## Zr6Pb2C3Bi4 [C2/m, no. 12], (001) slab
r²SCAN results
remark: on (001), next to Bi and Pb
kinetic barrier to dissociative adsorption of H2 gas with the r2SCAN meta-GGA: 2.28 eV
transition-state (TS) energy for H2 splitting at the r2SCAN level: 2.28 eV
adsorption energy ΔE_ads of H2 dissociated into neighboring fragments, calculated with r2SCAN: 2.25 eV

## Co2GaGe [P21], (100) surface
r²SCAN results
remark: on (100), with the saddle 0.46 eV below the gas
kinetic barrier to dissociative adsorption of H2 gas with the r2SCAN meta-GGA: 0 eV

## YMgNiBi2 [R3m, no. 160], (01-18) slab
r²SCAN results
remark: on the first side of (01−18), with the saddle 0.32 eV below the gas
kinetic barrier to dissociative adsorption of H2 gas with the r2SCAN meta-GGA: 0 eV

## Hf3NbGaGe7 [Imm2, no. 44], (001) slab
r²SCAN results
remark: on the first side of (001), next to Nb
kinetic barrier to dissociative adsorption of H2 gas with the r2SCAN meta-GGA: 0.58 eV
energy barrier for H2 dissociation from the molecularly adsorbed state (r²SCAN): 0.64 eV
transition-state (TS) energy for H2 splitting at the r2SCAN level: 0.58 eV

## Rh5Pt2 [R-3m, no. 166], (0001) slab
r²SCAN results
remark: on (0001), nearest to Pt
kinetic barrier to dissociative adsorption of H2 gas with the r2SCAN meta-GGA: 0.05 eV

## Hg4Se3S [I-42m], (001) surface
r²SCAN results
remark: on the second side of (001), next to Hg and S
kinetic barrier to dissociative adsorption of H2 gas with the r2SCAN meta-GGA: 1.28 eV
transition-state (TS) energy for H2 splitting at the r2SCAN level: 1.28 eV
adsorption energy ΔE_ads of H2 dissociated into neighboring fragments, calculated with r2SCAN: 0.49 eV

## Ca3InAs3 [Pnma, no. 62], (010) slab
r²SCAN results
remark: on (010), nearest to As and Ca
kinetic barrier to dissociative adsorption of H2 gas with the r2SCAN meta-GGA: 0.24 eV
energy barrier for H2 dissociation from the molecularly adsorbed state (r²SCAN): 0.36 eV
transition-state (TS) energy for H2 splitting at the r2SCAN level: 0.24 eV
adsorption energy ΔE_ads of H2 dissociated into neighboring fragments, calculated with r2SCAN: 0.02 eV

## LaNiAsO [P4/nmm, no. 129], (110) slab
r²SCAN results
remark: on (110), nearest to Ni
kinetic barrier to dissociative adsorption of H2 gas with the r2SCAN meta-GGA: 0.23 eV
energy barrier for H2 dissociation from the molecularly adsorbed state (r²SCAN): 0.34 eV
transition-state (TS) energy for H2 splitting at the r2SCAN level: 0.23 eV
adsorption energy ΔE_ads of H2 dissociated into neighboring fragments, calculated with r2SCAN: -0.07 eV

## CoCuZn2Sb2 [I-42d, no. 122], (112) slab
r²SCAN results
remark: on the Zn side of (112), nearest to Co
kinetic barrier to dissociative adsorption of H2 gas with the r2SCAN meta-GGA: 0.09 eV
transition-state (TS) energy for H2 splitting at the r2SCAN level: 0.09 eV

## rock-salt TiN [Fm-3m], (100) surface
r²SCAN results
remark: on (100), next to N and Ti
kinetic barrier to dissociative adsorption of H2 gas with the r2SCAN meta-GGA: 0.81 eV
energy barrier for H2 dissociation from the molecularly adsorbed state (r²SCAN): 0.90 eV
transition-state (TS) energy for H2 splitting at the r2SCAN level: 0.81 eV
adsorption energy ΔE_ads of H2 dissociated into neighboring fragments, calculated with r2SCAN: 0.74 eV

## wurtzite mercuric sulfide, (11-20) slab
r²SCAN results
remark: on (11−20), next to Hg and S
kinetic barrier to dissociative adsorption of H2 gas with the r2SCAN meta-GGA: 1.2 eV
transition-state (TS) energy for H2 splitting at the r2SCAN level: 1.20 eV
adsorption energy ΔE_ads of H2 dissociated into neighboring fragments, calculated with r2SCAN: 0.46 eV

## RhPdAuIn2 [Amm2, no. 38], (001) slab
r²SCAN results
remark: on the RhIn side of (001), nearest to Rh
kinetic barrier to dissociative adsorption of H2 gas with the r2SCAN meta-GGA: 0.11 eV

## Mg3Si2 [P4/mbm, no. 127], (201) slab
r²SCAN results
remark: on (201), nearest to Mg and Si
kinetic barrier to dissociative adsorption of H2 gas with the r2SCAN meta-GGA: 0.62 eV
transition-state (TS) energy for H2 splitting at the r2SCAN level: 0.62 eV

## Ni4Ga3Sb [R3, no. 146], (10-11) slab
r²SCAN results
remark: on the NiGa side of (10−11), with the saddle 0.25 eV below the gas
kinetic barrier to dissociative adsorption of H2 gas with the r2SCAN meta-GGA: 0 eV

## Zn21NiIn2Te24 [Pm], (010) surface
r²SCAN results
remark: on the second side of (010), next to Ni and Zn
kinetic barrier to dissociative adsorption of H2 gas with the r2SCAN meta-GGA: 0.85 eV

## V10Re3Fe3Sb2 [I4/mmm], (001) surface
r²SCAN results
remark: on (001), next to V
kinetic barrier to dissociative adsorption of H2 gas with the r2SCAN meta-GGA: 1.2 eV
energy barrier for H2 dissociation from the molecularly adsorbed state (r²SCAN): 1.47 eV
transition-state (TS) energy for H2 splitting at the r2SCAN level: 1.20 eV
adsorption energy ΔE_ads of H2 dissociated into neighboring fragments, calculated with r2SCAN: 0.93 eV

## AuGaTe2 [Pmc2_1, no. 26], (010) slab
r²SCAN results
remark: on (010), next to Au
kinetic barrier to dissociative adsorption of H2 gas with the r2SCAN meta-GGA: 0.94 eV
transition-state (TS) energy for H2 splitting at the r2SCAN level: 0.94 eV
adsorption energy ΔE_ads of H2 dissociated into neighboring fragments, calculated with r2SCAN: 0.78 eV

## Ta6Nb3Hg3N4 [P-31m], (0001) surface
r²SCAN results
remark: on (0001), nearest to Hg and Nb
kinetic barrier to dissociative adsorption of H2 gas with the r2SCAN meta-GGA: 1.22 eV
transition-state (TS) energy for H2 splitting at the r2SCAN level: 1.22 eV

## Pd2PtAs [I-4, no. 82], (110) slab
r²SCAN results
remark: on (110), with the saddle 0.11 eV below the gas
kinetic barrier to dissociative adsorption of H2 gas with the r2SCAN meta-GGA: 0 eV

## LiPdCuSn [F-43m, no. 216], (110) slab
r²SCAN results
remark: on (110), next to Cu and Pd
kinetic barrier to dissociative adsorption of H2 gas with the r2SCAN meta-GGA: 0.34 eV
energy barrier for H2 dissociation from the molecularly adsorbed state (r²SCAN): 0.40 eV
transition-state (TS) energy for H2 splitting at the r2SCAN level: 0.34 eV
adsorption energy ΔE_ads of H2 dissociated into neighboring fragments, calculated with r2SCAN: 0.03 eV

## Co4GeP3 [P2_1/m, no. 11], (100) slab
r²SCAN results
remark: on (100), nearest to Co
kinetic barrier to dissociative adsorption of H2 gas with the r2SCAN meta-GGA: 0.06 eV

## AlZr3Ge2Te3 [Pmmn, no. 59], (010) slab
r²SCAN results
remark: on (010), with the saddle 0.04 eV below the gas
kinetic barrier to dissociative adsorption of H2 gas with the r2SCAN meta-GGA: 0 eV

## RbWO3 [Pm-3m, no. 221], (211) slab
r²SCAN results
remark: on (211), next to O and Rb
kinetic barrier to dissociative adsorption of H2 gas with the r2SCAN meta-GGA: 0.66 eV
transition-state (TS) energy for H2 splitting at the r2SCAN level: 0.66 eV

## Zr5Hg4C2N2 [R-3m, no. 166], (0001) slab
r²SCAN results
remark: on (0001), next to Hg
kinetic barrier to dissociative adsorption of H2 gas with the r2SCAN meta-GGA: 1.59 eV
adsorption energy ΔE_ads of H2 dissociated into neighboring fragments, calculated with r2SCAN: 1.16 eV
transition-state (TS) energy for H2 splitting at the r2SCAN level: 1.59 eV

## LiPd2ScTe2 [P-4m2], (110) surface
r²SCAN results
remark: on (110), with the saddle 0.05 eV below the gas
kinetic barrier to dissociative adsorption of H2 gas with the r2SCAN meta-GGA: 0 eV

## MgPd2Sb [Fm-3m], (110) surface
r²SCAN results
remark: on (110), nearest to Pd
kinetic barrier to dissociative adsorption of H2 gas with the r2SCAN meta-GGA: 0.38 eV
transition-state (TS) energy for H2 splitting at the r2SCAN level: 0.38 eV
adsorption energy ΔE_ads of H2 dissociated into neighboring fragments, calculated with r2SCAN: 0.15 eV

## Li3In3Ga2Nb4O8 [P-3, no. 147], (0001) slab
r²SCAN results
remark: on the InGa side of (0001), next to Ga and In
kinetic barrier to dissociative adsorption of H2 gas with the r2SCAN meta-GGA: 1.18 eV
adsorption energy ΔE_ads of H2 dissociated into neighboring fragments, calculated with r2SCAN: 0.99 eV
transition-state (TS) energy for H2 splitting at the r2SCAN level: 1.18 eV

## NiCu4Zn [Pmma, no. 51], (113) slab
r²SCAN results
remark: on (113), with the saddle 0.42 eV below the gas
kinetic barrier to dissociative adsorption of H2 gas with the r2SCAN meta-GGA: 0 eV

## RhPd3ZnIn3 [R-3m, no. 166], (11-20) slab
r²SCAN results
remark: on the RhPdZnIn side of (11−20), nearest to Rh
kinetic barrier to dissociative adsorption of H2 gas with the r2SCAN meta-GGA: 0.05 eV

## La4NiBi3S [R3m, no. 160], (01-18) slab
r²SCAN results
remark: on the Ni side of (01−18)
kinetic barrier to dissociative adsorption of H2 gas with the r2SCAN meta-GGA: 0 eV

## OsSbSe [P2_1/c, no. 14], (100) slab
the study of a molecule's splitting in DFT (r2SCAN, on a path from the gas that only a learned potential relaxed) results
remark: on (100)
kinetic barrier to dissociative adsorption of H2 gas with the r2SCAN meta-GGA: 0 eV

## orthorhombic copper germanium selenide [Imm2, no. 44], (010) slab
r²SCAN results
remark: on (010), nearest to Se
kinetic barrier to dissociative adsorption of H2 gas with the r2SCAN meta-GGA: 1.62 eV
transition-state (TS) energy for H2 splitting at the r2SCAN level: 1.62 eV